Simulation summary

Compound & Symmetry & System & Theory & Mean distance to the nearest neighbour [Å] & Distance between the film's outermost nuclei [Å] & Shortest distance between two atoms [Å] \\
\hline
Ag3O4 & P2_1/c & (010) facet, 4.6 Å film & r²SCAN & 2.002 & 3.037 & 1.991 \\
Cu4As & I4/m & (100) facet, 8.7 Å film & PBEsol & 2.473 & 7.523 & 2.420 \\